Calculated properties

DFT (PBE) gives the (110) facet of CdTe (cadmium telluride) (d_slab = 7.0 Å) an electron affinity of 3.83 eV. When CdTe (F-43m) is measured, the electron affinity is 4.28 eV (p-type).
r2SCAN+D3(BJ)-ATM gives ordered Sc₀.₅Al₀.₅N(110) surface (P4/mmm) (d_slab = 10.7 Å) an electron affinity of 2.01 eV.
DFT (r2SCAN) predicts that a sheet of Zr2N2ClBr (remark: doubtful) has an electron affinity of 4.88 eV.
revPBE predicts that YScInN₃(112̄0) surface (P3m1) (d_slab = 10.1 Å) has an electron affinity of 2.15 eV.
WC predicts that an atomically thin sheet of Bi₃SbSe₄Te₂ has an electron affinity of 4.99 eV.
PBE+D3(BJ) predicts that an atomically thin sheet of TiSSe (R3m) (3 monolayers) (remark: doubtful: the smearing may have much effect on the result) has an electron affinity of 5.98 eV.
DFT (PBE) gives ordered Hf₀.₅Zr₀.₅O₂(100) surface (I4̄m2) (d_slab = 8.0 Å) an electron affinity of 2.79 eV.
r2SCAN+rVV10 predicts that an atomically thin sheet of MoSSe (P3m1) (3 monolayers) (remark: doubtful) has an electron affinity of 3.92 eV.